Calculated properties

Calculations on the reaction IrO(MeCp)* → IrO* + (MeCp)* on Ir(211) with harmonic transition-state theory on r2SCAN+rVV10//rev-vdW-DF2 (remark: the same calculation in rev-vdW-DF2 missed its lab check on barriers; an adsorbate's ring lies on the surface, and has nearly left its metal) yield a log10 of the forward rate constant in s⁻¹ (200 °C) of 11.1, a log10 of the forward rate constant in s⁻¹ (300 °C) of 11.4 and a log10 of the forward rate constant in s⁻¹ (400 °C) of 11.6.

With harmonic transition-state theory on r2SCAN+rVV10//rev-vdW-DF2, we obtain for the reaction MoH2Cp2* + O* → MoH2(Cp)* + cyclo[CH(O)CHCHCHCH]* on Mo(321) (remark: the same calculation in rev-vdW-DF2 missed its lab check on barriers; an adsorbate's ring lies on the surface, and has nearly left its metal; the path's real top is probably higher; only an estimate, as no saddle converged) a log10 of the forward rate constant in s⁻¹ (200 °C, per site at unit coverages) of -13.5, a log10 of the forward rate constant in s⁻¹ (300 °C, per site at unit coverages) of -8.9 and a log10 of the forward rate constant in s⁻¹ (400 °C, per site at unit coverages) of -5.6.

With harmonic transition-state theory on r2SCAN+rVV10//rev-vdW-DF2, we obtain for the reaction Ru(C6H6)(chd)* → Ru(chd)* + C6H6* on Al/Ru-terminated RuAl(110) (chd: 1,3-cyclohexadiene) (remark: the same calculation in rev-vdW-DF2 missed its lab check on barriers; the path may rise further; only an estimate, as no saddle converged; the slab's lower magnetic state isn't used) a log10 of the forward rate constant in s⁻¹ (200 °C) of -0.1, a log10 of the forward rate constant in s⁻¹ (300 °C) of 1.9, a log10 of the forward rate constant in s⁻¹ (400 °C) of 3.4, a log10 of the backward rate constant in s⁻¹ (300 °C, per site at unit coverages) of -19.0 and a log10 of the reaction probability per collision from the gas (300 °C) of -4.6.

Calculations on the reaction Ru(cod)(CO)3* + O* → Ru(cyclo[CCH2CH2CHCHCH2CH2CH])(CO)3* + OH* on Ru(0001) precovered with 7.5 O per nm² (1.59 nm² cell, cod: 1,5-cyclooctadiene) with harmonic transition-state theory on RPBE//rev-vdW-DF2 (remark: a ligand is bound by another atom than usual; may be too fast, as any rise to the separated fragments isn't counted) yield a log10 of the forward rate constant in s⁻¹ (200 °C, per site at unit coverages) of -7.3, a log10 of the forward rate constant in s⁻¹ (300 °C, per site at unit coverages) of -3.7 and a log10 of the forward rate constant in s⁻¹ (400 °C, per site at unit coverages) of -1.2.

With harmonic transition-state theory on RPBE//rev-vdW-DF2, we obtain for dissociation of adsorbed PF into F and P on the mixed Ni/Si-terminated (010) surface of NiSi (cell setting with b < a < c) a log10 of the forward rate constant in s⁻¹ (200 °C) of 4.4, a log10 of the forward rate constant in s⁻¹ (300 °C) of 5.9, a log10 of the forward rate constant in s⁻¹ (400 °C) of 6.9 and a log10 of the backward rate constant in s⁻¹ (300 °C, per site at unit coverages) of -5.1.

With harmonic transition-state theory on rev-vdW-DF2, we obtain for the reaction RuCl2(CO)3* → RuCl2(CO)2* + CO* on Ru/Si-terminated CsCl-type RuSi(110) precovered with 3.1 N(CH3)2 per nm² (in-plane cell area 0.97 nm²) (remark: this method missed its lab check on clean surfaces' barriers; the surface itself rearranges; the layer rearranges into a higher form than its reference, and a lower one may exist; may be too fast, as any rise to the separated fragments isn't counted; further bonds break past the saddle) a log10 of the forward rate constant in s⁻¹ (200 °C) of 5.3, a log10 of the forward rate constant in s⁻¹ (300 °C) of 6.6, a log10 of the forward rate constant in s⁻¹ (400 °C) of 7.5 and a log10 of the reaction probability per collision from the gas (300 °C, if the layer doesn't block it) of 0.0.

Calculations on the elementary step SiH(CH3)2* + * → SiHCH3* + CH3* on Pt(111) with harmonic transition-state theory on RPBE//rev-vdW-DF2 (remark: an earlier saddle may be higher; a reactant or product has no intact minimum; further bonds break past the saddle) yield a log10 of the forward rate constant in s⁻¹ (200 °C) of 8.7, a log10 of the forward rate constant in s⁻¹ (300 °C) of 9.2 and a log10 of the forward rate constant in s⁻¹ (400 °C) of 9.6.

With harmonic transition-state theory on rev-vdW-DF2, we obtain for the reaction AlClI* → AlCl* + I* on Al-terminated Ni2Al3(10-11) (remark: this method missed its lab check on barriers) a log10 of the forward rate constant in s⁻¹ (200 °C) of 10.8, a log10 of the forward rate constant in s⁻¹ (300 °C) of 11.0, a log10 of the forward rate constant in s⁻¹ (400 °C) of 11.2 and a log10 of the backward rate constant in s⁻¹ (300 °C, per site at unit coverages) of 6.1.

Calculations on the reaction Rh(EtCp)(chd)* → Rh(chd)* + (EtCp)* on Rh(211) precovered with 7.3 CO per nm² (1.78 nm² cell, chd: 1,3-cyclohexadiene) with harmonic transition-state theory on r2SCAN+rVV10//rev-vdW-DF2 (remark: the same calculation in rev-vdW-DF2 missed its lab check on clean surfaces' barriers; the barrier may be far too high, as the path may not begin at the reactant's lowest pose; a lower path may have been missed; the slab's lower magnetic state isn't used; may be too fast, as any rise to the separated fragments isn't counted) yield a log10 of the forward rate constant in s⁻¹ (200 °C) of -2.7, a log10 of the forward rate constant in s⁻¹ (300 °C) of -0.2, a log10 of the forward rate constant in s⁻¹ (400 °C) of 1.6 and a log10 of the reaction probability per collision from the gas (300 °C, if the layer doesn't block it) of 0.0.

With harmonic transition-state theory on RPBE//rev-vdW-DF2, we obtain for the reaction SiHCl3* → SiHCl2* + Cl* on Si/Ti-terminated Ti5Si3(0001) (remark: the program warned about an electronic state; the saddle has no imaginary mode on a rigid slab; the barrier may be too low, as DFT didn't follow the whole path; it probably has a faster way to split) a log10 of the forward rate constant in s⁻¹ (200 °C) of 11.0, a log10 of the forward rate constant in s⁻¹ (300 °C) of 11.3, a log10 of the forward rate constant in s⁻¹ (400 °C) of 11.6 and a log10 of the backward rate constant in s⁻¹ (300 °C, per site at unit coverages) of -2.6.

Calculations on the reaction Ni(CH2CHCH2)(Cp)* → Ni(cyclo[CCHCHCHCH])(CH2CHCH2)* + H* on Al/Ni-terminated NiAl(110) precovered with 2.1 CH3CH(CH2)CH3 per nm² (in-plane cell area 0.94 nm²) with harmonic transition-state theory on RPBE//rev-vdW-DF2 (remark: may be too fast, as any rise to the separated fragments isn't counted; the reactant is unbound in this method, so this means little) yield a log10 of the forward rate constant in s⁻¹ (200 °C) of -1.3, a log10 of the forward rate constant in s⁻¹ (300 °C) of 1.1 and a log10 of the forward rate constant in s⁻¹ (400 °C) of 2.8.

Calculations on the reaction AlCl* → Al* + Cl* on Al/Cu-terminated θ-CuAl2(101) with harmonic transition-state theory on RPBE//rev-vdW-DF2 yield a log10 of the forward rate constant in s⁻¹ (200 °C) of 6.2, a log10 of the forward rate constant in s⁻¹ (300 °C) of 7.2, a log10 of the forward rate constant in s⁻¹ (400 °C) of 8.0, a log10 of the backward rate constant in s⁻¹ (300 °C, per site at unit coverages) of 9.1 and a log10 of the reaction probability per collision from the gas (300 °C) of 0.0.